Task: estimate the diffusion Monte Carlo on cohesion (with LDA's fixed nodes, against r²SCAN+rVV10) result for Al4 As4 Cd1 S1 (space group R3m).
Answer: correction by diffusion Monte Carlo to the cohesive energy -0.12 eV per atom

Q: What does diffusion Monte Carlo on cohesion (with LDA's fixed nodes, against r²SCAN) give for Ca10 F2 O24 S3 Si3 (space group Pm)?
A: The correction by diffusion Monte Carlo to the cohesive energy is -0.07 eV per atom.

Task: estimate the diffusion Monte Carlo on cohesion (with LDA's fixed nodes, against r²SCAN+rVV10) result for Sr(SH)I (space group P63mc).
Answer: correction by diffusion Monte Carlo to the cohesive energy -0.06 eV per atom

Q: What does diffusion Monte Carlo on cohesion (with LDA's fixed nodes, against r²SCAN+rVV10) give for monocalcium aluminate (CaAl2O4) (space group P21/m)?
A: The correction by diffusion Monte Carlo to the cohesive energy is -0.16 eV per atom.

Q: What does diffusion Monte Carlo on cohesion (with LDA's fixed nodes, against r²SCAN) give for orthorhombic Ba2SiO4 (space group Pnma)?
A: The correction by diffusion Monte Carlo to the cohesive energy is 0.02 eV per atom.

Task: estimate the diffusion Monte Carlo on cohesion (with LDA's fixed nodes, against r²SCAN) result for rocksalt potassium fluoride.
Answer: correction by diffusion Monte Carlo to the cohesive energy 0.03 eV per atom

Q: What does diffusion Monte Carlo on cohesion (with LDA's fixed nodes, against r²SCAN+rVV10) give for Rb2 Te2 (space group Pbam)?
A: The correction by diffusion Monte Carlo to the cohesive energy is -0.03 eV per atom.

Task: estimate the diffusion Monte Carlo on cohesion (with LDA's fixed nodes, against r²SCAN) result for hexagonal beryllium nitride.
Answer: correction by diffusion Monte Carlo to the cohesive energy -0.22 eV per atom

Task: estimate the diffusion Monte Carlo on cohesion (with LDA's fixed nodes, against r²SCAN) result for K2SbF5 (space group Cmcm).
Answer: correction by diffusion Monte Carlo to the cohesive energy -0.06 eV per atom

Task: estimate the diffusion Monte Carlo on cohesion (with LDA's fixed nodes, against r²SCAN) result for BaSiO3 (space group P21/c).
Answer: correction by diffusion Monte Carlo to the cohesive energy -0.01 eV per atom

Q: What does diffusion Monte Carlo on cohesion (with LDA's fixed nodes, against r²SCAN+rVV10) give for Ba2 Se4 Si1 (space group P21/m)?
A: The correction by diffusion Monte Carlo to the cohesive energy is -0.18 eV per atom.

Q: What does diffusion Monte Carlo on cohesion (with LDA's fixed nodes, against r²SCAN) give for Sr3Al2P4 (space group C2/c)?
A: The correction by diffusion Monte Carlo to the cohesive energy is -0.10 eV per atom.

Task: estimate the diffusion Monte Carlo on cohesion (with LDA's fixed nodes, against r²SCAN) result for calcium thioaluminate (CaAl2S4) (space group Fddd).
Answer: correction by diffusion Monte Carlo to the cohesive energy -0.05 eV per atom

Q: What does diffusion Monte Carlo on cohesion (with LDA's fixed nodes, against r²SCAN+rVV10) give for orthorhombic silicon diselenide?
A: The correction by diffusion Monte Carlo to the cohesive energy is -0.11 eV per atom.

Task: estimate the diffusion Monte Carlo on cohesion (with LDA's fixed nodes, against r²SCAN) result for calcite-type aluminum orthoborate.
Answer: correction by diffusion Monte Carlo to the cohesive energy 0.01 eV per atom

Q: What does diffusion Monte Carlo on cohesion (with LDA's fixed nodes, against r²SCAN+rVV10) give for I4 S1 Sb4 Se3 (space group Pm)?
A: The correction by diffusion Monte Carlo to the cohesive energy is -0.17 eV per atom.